First-principles data

Within r²SCAN, PtPd₂Ni₂ (space group Immm) is found to have a number of electrons in occupied 3d states per Ni atom of 8.7, a Ni 3d-band center vs. EF (occupied states) of -2.00 eV, a number of electrons in occupied 4d states per Pd atom of 9.3, a Pd 4d-band center vs. EF (occupied states) of -2.99 eV, a number of electrons in occupied 5d states per Pt atom of 9.0 and a Pt 5d-band center vs. EF (occupied states) of -3.71 eV.

Within r²SCAN, Mg₅La₄Sr (space group P4/mmm) is found to have a number of electrons in occupied 5d states per La atom of 2.8, a La 5d-band center vs. EF (occupied states) of -1.08 eV, a number of electrons in occupied 4f states per La atom of 0.1 and a La 4f-band center vs. EF (occupied states) of -0.60 eV.